At the WC level, La4CoPd (No. 10) shows an electronic density of states near the Fermi level (within about 0.4 eV) of 1.087 states/eV per atom.

According to r²SCAN+SOC, a neutral tellurium antisite on the titanium site (site 1 of 2) in Ti3NTe (No. 63) (30 atoms per supercell) has an electronic density of states near the Fermi level (within about 0.4 eV) of 0.628 states/eV per atom.

According to r²SCAN, a germanium dopant on an aluminum site in CaCu2Al2 (No. 139) (substituted fraction x = 1/10) has an electronic density of states near the Fermi level (within about 0.4 eV) of 0.436 states/eV per atom.

At the PBEsol level, a hafnium dopant on a platinum site in Cu3Au-type PtCu3 (substituted fraction x = 1/8) shows an electronic density of states near the Fermi level (within about 0.4 eV) of 0.412 states/eV per atom.

At the HSE06 level, BaAuIn3 (No. 42) shows an electronic density of states near the Fermi level (within about 0.4 eV) of 0.371 states/eV per atom.

At the r²SCAN level, Ni3Si (No. 194) shows an electronic density of states near the Fermi level (within about 0.4 eV) of 0.761 states/eV per atom.

According to LDA, a zinc dopant on a copper site (6-fold site) in ScCu5 (No. 191) (substituted fraction x = 1/30) has an electronic density of states near the Fermi level (within about 0.4 eV) of 0.586 states/eV per atom.

According to r²SCAN, a neutral tantalum-site vacancy (site 1 of 2) in Ta5NbRh2 (No. 115) (32 atoms per supercell) has an electronic density of states near the Fermi level (within about 0.4 eV) of 0.699 states/eV per atom.

According to revTPSS, a germanium dopant on a silicon site (site 4 of 4) in IrPt2PdSi4 (No. 6) (25% Ge doping) has an electronic density of states near the Fermi level (within about 0.4 eV) of 0.246 states/eV per atom.

According to HISS, VWN2 (P3m1) has an electronic density of states near the Fermi level (within about 0.4 eV) of 0.336 states/eV per atom.

According to r²SCAN+SOC, SrMg6AlIn (P4mm) has an electronic density of states near the Fermi level (within about 0.4 eV) of 0.375 states/eV per atom.

At the r²SCAN level, a silver dopant on a palladium site (site 2 of 3) in Sr2Pd4CuGe3 (No. 21) (substituted fraction x = 1/12) shows an electronic density of states near the Fermi level (within about 0.4 eV) of 0.487 states/eV per atom.

According to r²SCAN, a neutral gallium-site vacancy in AgGaAl5 (No. 123) (28 atoms per supercell) has an electronic density of states near the Fermi level (within about 0.4 eV) of 0.406 states/eV per atom.

According to HISS, a neutral zinc-site vacancy in Pd2AgZn (No. 225) (32 atoms per supercell) has an electronic density of states near the Fermi level (within about 0.4 eV) of 0.147 states/eV per atom.

According to WC, In3La2YGa3 (Amm2) has an electronic density of states near the Fermi level (within about 0.4 eV) of 0.586 states/eV per atom.

According to HSEsol, Ru5PdGa5Pb (No. 5) (near pair) has an electronic density of states near the Fermi level (within about 0.4 eV) of 0.268 states/eV per atom.